Calculated properties

We ran DFT-r2SCAN on Ba1 O3 P1 (No. 160) and found that its energy of formation is -2.4 eV/atom.

We ran WC on C1 Fe1 N2 (No. 166) (lattice parameters set to MnCN2 values) and found that its net moment is 0.0 μB/atom.

We ran PET-MAD-S 1.6+D3(BJ) (machine-learned potential) on F6 Ga1 Sb1 (No. 148) and found that its bulk modulus is 26 GPa.

We ran DFT-r2SCAN on La1 O6 Sb1 Sn1 (No. 149) (remark: without LO-TO splitting) and found that its top optical phonon is 671 cm-1.

When MgYSn2 (P4/mmm) (+1.5% shear strain between [001] and [110]) is calculated with PET-OMat-S (machine-learned potential), the lowest optical phonon at the zone centre (negative if imaginary) is 81.16 cm⁻¹.

When ordered Ge0.75Si0.25O2 (No. 12) is calculated with PET-OMAD-S (machine-learned potential), the bulk modulus is 236 GPa.

When Al1 Fe4 Si2 V1 (No. 166) ((10-10)-plane biaxial strain: -2.25%, cell clamped out of plane) is calculated with DFT-r2SCAN, the energy relative to the unstrained cell is 23.05 meV/atom and the mean in-plane stress, positive in tension is -16.28 GPa.

When Br6 Cu2 Mo1 (No. 148) (-2.4% isotropic strain within the (0001) plane) is calculated with rVV10, the lowest optical phonon at the zone centre (negative if imaginary) is 40.14 cm⁻¹.